Calculated properties

With HISS, we obtain for the (010) surface of Mg3S2Se (space group Immm) (13.2 Å film) an electron affinity χ of 2.40 eV.
With r2SCAN meta-GGA, we obtain for a (110)-oriented F2H3K5 surface (space group #12) (14.6 Å film) an electron affinity χ of 0.48 eV.
Calculations on a (110)-oriented As5LaY4 surface (space group #12) (7.8 Å film) with r2SCAN meta-GGA yield an electron affinity χ of 3.46 eV.
With DFT (PBEsol), we obtain for the (100) surface of KBiO2 (space group C2/c) (9.6 Å film) an electron affinity χ of 3.28 eV.
Calculations on a (110)-oriented half-Heusler AsCdNa surface (18.4 Å film) with SCAN+rVV10 yield an electron affinity χ of 3.54 eV.
With r2SCAN meta-GGA, we obtain for a (11-20) film of Cu2MgSe2 (about 8 Å thick (on the ordered crystal's own axes), with Te for the outermost Se) an electron affinity χ of 3.56 eV.
Calculations on a (11-20)-oriented HgMg2Se5Zn2 surface (space group #160) (4.1 Å film) with HSE06 hybrid DFT yield an electron affinity χ of 3.34 eV.
With r2SCAN meta-GGA, we obtain for a (11-20)-oriented rhombohedral lanthanum cobalt manganite surface (5.5 Å film) an electron affinity χ of 5.06 eV.
With HSE12s, we obtain for a sheet of SbSe2 (space group #12) (2 layers) (remark: doubtful) an electron affinity χ of 3.86 eV.
Calculations on a (10-10)-oriented GaN2Sc surface (space group #166) (5.4 Å film) with sX-LDA yield an electron affinity χ of 2.58 eV.
Calculations on the (001) surface of SrHN (space group Cmcm) (10.8 Å film) with mBEEF yield an electron affinity χ of 1.38 eV.
With DFT-LDA, we obtain for a (100) film of Mg2N3Ta (about 10 Å thick ({11-20} on the underlying hexagonal axes), with Ca for the outermost Mg) an electron affinity χ of 1.39 eV.